Simulation summary

## CaRhBi(100) (Pnma), 3.6 Å thick layer
r²SCAN+SOC results
valence band maximum below the vacuum level: 3.30 eV

## YNbN2O(010) (Pmc2_1), 18.5 Å thick layer
DFT-r2SCAN results
valence band maximum below the vacuum level: 5.33 eV

## Rb2LiVS4(010) (Fddd), 9.8 Å thick layer
DFT-r2SCAN results
valence band maximum below the vacuum level: 5.25 eV

## KLi2AsBr6(10-10) (R-3), 7.7 Å thick layer
TASK results
valence band maximum below the vacuum level: 6.76 eV

## Li2HfCl6, Se on the Cl site in a sheet, 1 out of 24
DFT-r2SCAN results
valence band maximum below the vacuum level: 6.99 eV

## alpha-cristobalite GeO2 (P41212), (101) surface, 8.2 Å film
DFT-HSE06 results
valence band maximum below the vacuum level: 9.77 eV

## HgZn4SeTe4(11-20) (R3m), 8.6 Å thick layer
TM results
valence band maximum below the vacuum level: 5.28 eV

## Si(010) (P2_1/m), H-passivated thin film, t = 7.7 Å
N12-SX results
valence band maximum below the vacuum level: 5.48 eV

## HgTlCl, slab cut parallel to the (100) plane, thickness ≈ 9 Å, indices referred to the ordered cell, F substituted for the outermost Cl
HISS results
valence band maximum below the vacuum level: 4.83 eV

## KLi2As(11-20) (R-3m), 11.0 Å thick layer
TASK results
valence band maximum below the vacuum level: 3.45 eV

## CaF2(311) (Fm-3m), 9.8 Å thick layer
DFT (LDA) results
valence band maximum below the vacuum level: 7.79 eV
experiment: CaF2 (Fm-3m): ionisation energy 11.96 eV (printed as work function, Fermi energy plus half the gap)

## Al2BP2As (I-4m2), (100) surface, 7.3 Å film
DFT-HSE06 results
valence band maximum below the vacuum level: 5.39 eV